formula, space group, case, functional, remark, result, observed
trigonal HfTa₃Al₂C₂, "P3m1, No. 156", same cell size and shape as HfZr₃Al₂C₂, DFT-PBEsol, -, room-temperature resistivity 40.9 μΩ·cm, -
hexagonal La₂O₂S, "P3̄m1, No. 164", "biaxial ε_∥ = +2.4%, (0001) plane", DFT-r2SCAN, -, effective mass of electrons 0.99 mₑ, -
GaAl2As2Sb, I-4m2, -, DFT (LDA), without LO-TO splitting, highest phonon wavenumber at q = 0 (without LO–TO splitting) 371 cm-1, -
cubic VFeSb, -, P = 6 GPa, PET-MAD-S 1.6 (machine-learned potential), -, V/N 15.3 Å³/atom, -
CsCl-type YMg, -, -, TPSS, -, density of states within about 0.2 eV of the Fermi energy 1.274 states/eV per atom; ⟨v_F⟩ 3.036 10⁵ m/s, -
cubic perovskite CsCdF3, Pm-3m, "+2% biaxial strain in the (001) plane, other dimensions held", rSCAN, -, effective mass of electrons 0.42 mₑ, -
rhombohedral CdMgSSe, "R3m, No. 160", -, PW91, -, V/N 26.2 Å³/atom, -
trigonal BAl₂P₃, "P3m1, No. 156", -, PET-MAD-S 1.6+D3(BJ) (machine-learned potential), -, Tr(κ_L)/3 at 300 K 42.17 W m⁻¹ K⁻¹; phonon thermal conductivity perpendicular to the c-axis at 300 K 40.01 W m⁻¹ K⁻¹; lattice thermal conductivity in the c direction at 300 K 46.49 W m⁻¹ K⁻¹; lattice thermal conductivity (κ_xx + κ_yy + κ_zz)/3 at 300 K with one isotope per element 42.38 W m⁻¹ K⁻¹, -
rhombohedral Ti₂C, "R3̄m, No. 166", -, DFT-r2SCAN, -, phonon-limited basal-plane resistivity at 300 K 24.81 μΩ·cm; phonon contribution to the c-axis resistivity at 300 K 50.05 μΩ·cm; EPC constant λ 0.403; electron mean free path at 300 K 4.656 nm, -
ScGaN2, Cm, -, DFT-PBEsol, -, shear modulus (VRH average) 62.11 GPa; Young's modulus E in the Hill approximation 164.3 GPa; highest zone-center phonon frequency of the computed cell 695.6 cm-1; VRH Poisson's ratio 0.323; longitudinal sound velocity v_l (polycrystalline) 7.044 km s⁻¹; transverse elastic wave velocity in the polycrystal 3.601 km s⁻¹, -
B1 MgO, -, "biaxial ε_∥ = -1%, (111) plane", SCAN, -, "computed direct gap E_g,dir 5.772 eV", "unstrained MgO (Fm-3m): band gap 7.7 eV (direct, optical)"
cubic ZrN, -, -, DFT-PBE, -, density of states within about 0.2 eV of the Fermi energy 0.323 states/eV per atom; ⟨v_F⟩ 10.45 10⁵ m/s, -
CsCl-type RhIn, -, -, optB88-vdW, without LO-TO splitting, highest phonon wavenumber at q = 0 (without LO–TO splitting) 159 cm-1, -
tetragonal MoTaW₂, "P4mm, No. 99", -, DFT-r2SCAN, -, "single-crystal elastic constant C13 177.3 GPa; single-crystal elastic constant C33 472.0 GPa; single-crystal elastic constant C44 112.0 GPa; direction-averaged Drude plasma frequency 7.121 eV; Drude plasma frequency for light polarized in the basal plane 7.122 eV; ħω_p,c 7.120 eV", -
rocksalt SrSe, -, uniaxially strained by +1.5% along [001], optB86b-vdW, -, "direction-averaged hole mass m_h (harmonic mean) 0.422 mₑ; ΔE vs. the undeformed cell 2.022 meV atom⁻¹; σ (uniaxial, tension positive) 1.437 GPa", -
cubic NaPb₃, "Pm3̄m, No. 221", -, DFT-PBE, without LO-TO splitting, highest phonon wavenumber at q = 0 (without LO–TO splitting) 134 cm-1, -
trigonal CaAlSiH, "P3m1, No. 156", "biaxial ε_∥ = -1%, (0001) plane", DFT-PBEsol, -, (0001) out-of-plane strain 1.002 %, -
AlB2N3, I-4m2, +0.8% biaxial strain in the (001) plane, PBE0@PBE, -, computed E_gap 5.28 eV, -
tetragonal TaTiC₂, "P4̄m2, No. 115", -, PET-OMAD-S (machine-learned potential), -, formation enthalpy -0.15 eV/atom, -
orthorhombic NbTiMo₂, "Cmmm, No. 65", -, DFT-PBEsol, -, incompressibility 209 GPa, -
hexagonal AgAlO₂, "P6₃/mmc, No. 194", -, HSE03, -, "computed direct gap E_g,dir 3.956 eV", -
tetragonal HfTaTi₂N₄, "I4̄m2, No. 119", -, DFT-r2SCAN, -, single-crystal elastic constant C33 632.7 GPa; single-crystal elastic constant C44 140.3 GPa; VRH Poisson's ratio 0.251; longitudinal sound velocity v_l (polycrystalline) 7.274 km s⁻¹; transverse elastic wave velocity in the polycrystal 4.194 km s⁻¹; θ_D^el 636.1 K, -
orthorhombic BAlN₂, "Pmc2₁, No. 26", -, HSE06@PBE, -, "computed direct gap E_g,dir 6.095 eV", -
Ti₂InC MAX phase, -, "biaxial ε_∥ = +2%, (0001) plane", PET-OMat-S (machine-learned potential), -, ΔE vs. the undeformed cell 11.39 meV atom⁻¹; mean in-plane stress σ_∥ (positive = tensile) 5.829 GPa, -